Calculated properties

compound; space group; case; theory; remark; result
CuAlGeS4; I-4, no. 82; Ge-on-Al antisite defect; r²SCAN with HSE06 band edges; -; "(+/0) defect level above the top of the valence band 1.99 eV; (+/0) defect level below the bottom of the conduction band 0.98 eV; (0/−) defect level above the top of the valence band 2.17 eV; (0/−) defect level below the bottom of the conduction band 0.81 eV"
BaTiO3 (barium titanate); C222_1, no. 20; Ba self-interstitial; r²SCAN with HSE06 band edges; -; "E_ZPL (hole capture, initial charge +1) 3.13 eV; E_rel (h⁺ capture at q = +1) 0.84 eV; mean phonon energy Eph for capture of a hole by the +1 charge state 74 meV; lower limit of the Huang-Rhys parameter for hole capture at q = +1 11.3; crossing-point barrier for nonradiative multiphonon hole capture by the center in charge state +1 1.57 eV; peak emission energy Eem for hole capture at charge +1 (if radiative) 2.29 eV"
orthorhombic calcium fluoride; -; (100) surface plane, top layer F, then F and 2 Ca; r2SCAN meta-GGA; -; outward relaxation of surface F atoms relative to the slab center -0.33 angstrom
α-quartz silica; -; N on the O site paired with a H interstitial; PBE0; N_O–H_i(-2) is lower with its parts further apart; (0/2−) defect level above the top of the valence band 7.84 eV
tetragonal TaNi3; -; neutral Ta vacancy, Ta-rich conditions; r2SCAN meta-GGA; -; ΔEf 3.9 eV
Si (silicon); -; W interstitial migration, q = +1, unpaired electrons: 1; CCSD(T) embedded in RPA+; "If the spin changes on the way, to 3 unpaired electrons, the barrier in r2SCAN could be as low as 2.05 eV; If the spin changes on the way, to 3 unpaired electrons, the barrier in HSE06 could be as low as 1.92 eV"; Em (3D) 2.37 eV
Ag2ZnO4; I4_1/a, no. 88; O vacancy; r²SCAN with HSE06 band edges; "further charges may be stable; The perfect crystal gains by a distortion that a defect or a carrier set off in another calculation, so it is probably unstable at 0 K, and these numbers are for the undistorted form"; "(+/0) defect level above the top of the valence band 1.10 eV; (+/0) defect level below the bottom of the conduction band 1.08 eV; (0/−) defect level above the top of the valence band 1.52 eV; (0/−) defect level below the bottom of the conduction band 0.66 eV; (−/2−) defect level above the top of the valence band 1.88 eV; (−/2−) defect level below the bottom of the conduction band 0.30 eV"
BiGe4Te5; Immm; -; r²SCAN+rVV10; -; V/N 28 Å^3/atom
Cu2Zn0.75Mn0.25SiSe4; Pmn21; random alloy; r2SCAN meta-GGA; -; ΔHf -0.5 eV/atom
BaZnO2 (barium zincate); P3_121, no. 152; (10-10) surface plane, top layer Ba, then O, from the bulk band edges; HSE06 hybrid DFT; -; valence band maximum below the vacuum level 4.0 eV
Sc2ZrN2; Immm, no. 71; neutral Zr vacancy, Zr-rich conditions; r2SCAN meta-GGA; -; "E_f (unrelaxed) 4.43 eV; ΔM_net 0.0 μ_B"
2H-tungsten diselenide; P6_3/mmc, no. 194; Cl on the Se site paired with P on the Se site; HSE06 hybrid DFT; -; "binding energy Eb for Fermi level at the valence band maximum (positive means attraction) 0.36 eV; binding energy Eb for Fermi level in the middle of the gap (positive means attraction) 0.50 eV; binding energy Eb for Fermi level at the conduction band minimum (positive means attraction) 0.31 eV; binding energy Eb for neutral defects (positive means attraction) 1.61 eV"
Sr3RhTi2O9; P-3m1, no. 164; (0001) surface plane, top layer a half-occupied layer of Rh, then SrO3; r2SCAN meta-GGA; -; outward relaxation of surface Rh atoms relative to the slab center -0.61 angstrom
rutile-type chromium dioxide; -; (100) surface plane, top layer O, then Cr; r2SCAN meta-GGA; -; work function φ 6.5 eV
Mg2ZnO3; Cmc2_1, no. 36; Zn self-interstitial, optimal growth conditions for forming the defect; r²SCAN with HSE06 band edges; further charges may be stable; formation energy in the +2 charge state with the Fermi level at the valence band maximum -2.44 eV
Ba2Sn; Pnma, no. 62; (001) surface plane, top layer Ba, then Sn, from the bulk band edges; HSE06 hybrid DFT; -; valence band maximum below the vacuum level 2.2 eV
HfAu4In; C2/m, no. 12; (100) surface plane, top layer 2 Au, then HfIn; r2SCAN meta-GGA; -; work function φ 4.8 eV
SrCu2O4; I4_1/a, no. 88; -; r2SCAN meta-GGA; -; "energy above hull (E_hull) 0.0 meV/atom; atomisation energy per atom 4.46 eV/atom; density ρ 5.52 g cm⁻³"
baddeleyite-type TiO2; P21/c; Nb on Ti's site; r²SCAN with HSE06 band edges; further charges may be stable; "number of unpaired spins in charge state +1 0.00; number of unpaired spins in charge state 0 1"
orthorhombic perovskite calcium zirconate; -; Dy on the Ca site; r²SCAN with HSE06 band edges; further charges may be stable; "number of unpaired non-4f electrons (q = +1) 0.00; number of unpaired non-4f electrons (q = 0) 1"
Sr2Pt3In4; P-62m, no. 189; (11-20) surface plane, top layer 2 In, then 2 Sr and, on the other side, top layer Sr2In, then 2 In; r2SCAN meta-GGA; -; "average surface formation energy 0.90 J/m²; azimuthally averaged mean surface stress (tensile > 0) 0.8 N/m"
Sr6SnO8; Fm-3m; Al on Sn's site, in the growth that favours it most; r²SCAN with HSE06 band edges; further charges may be stable; defect formation energy at mid-gap 1.92 eV
BiInTeS2; P21/m; Ni on In's site; r²SCAN+rVV10 with HSE06 band edges; further charges may be stable; "number of unpaired spins in charge state +3 0.00; number of unpaired spins in charge state +1 0.00; number of unpaired spins in charge state -1 2; number of unpaired spins in charge state -2 1"
Dy2Ni2Al; Immm, no. 71; (011) surface plane, top layer Dy, then Ni; r2SCAN meta-GGA; -; outward relaxation of surface Dy atoms relative to the slab center 0.05 angstrom
Sr2MgN2; Ibam, no. 72; (010) surface plane, top layer Sr, then N, from the bulk band edges; HSE06 hybrid DFT; -; E_vac − E_CBM 0.4 eV
MgP2; P43212; Ge on P's site, site 8b at 0.2 0.72 0.44, in the growth that favours it most; r²SCAN with HSE06 band edges; -; "formation energy in the +1 charge state with the Fermi level at the valence band maximum 0.89 eV; formation energy in the 0 charge state with the Fermi level at the valence band maximum 1.32 eV; formation energy in the -1 charge state with the Fermi level at the valence band maximum 2.50 eV"
SrAl4; I4/mmm; dilute Fe solute; r2SCAN meta-GGA; it replaces Al; "ΔH_sol at saturation 0.63 eV; volume change -9.6 Å³ per solute atom; impurity moment μ_imp 2.6 μ_B"
LaMgCu2; P6_3/mmc, no. 194; (10-10) surface plane, top layer 2 Mg, then LaCu2; r2SCAN meta-GGA; -; work function φ 3.4 eV
Ba2(BO3)Br; P-3m1; B vacancy; r²SCAN with HSE06 band edges; -; "number of unpaired spins in charge state +2 1; number of unpaired spins in charge state +1 0.00; number of unpaired spins in charge state 0 1; number of unpaired spins in charge state -1 0.00; number of unpaired spins in charge state -2 1; number of unpaired spins in charge state -3 0.00"
D022 NbPd3; I4/mmm, no. 139; (001) surface plane, top layer a half-occupied layer of Pd, then NbPd; r2SCAN meta-GGA; -; E_surf 2.1 J/m²
CdTe (cadmium telluride); -; Ti interstitial; r²SCAN+rVV10 with HSE06 band edges; further charges may be stable; emission FWHM at 300 K for hole capture in charge state +1 0.24 eV
AgCuInGaTe4; I-4, no. 82; Mg on the In site; r²SCAN+rVV10 with HSE06 band edges; -; "(0/−) defect level above the top of the valence band 0.03 eV; (0/−) defect level below the bottom of the conduction band 1.08 eV"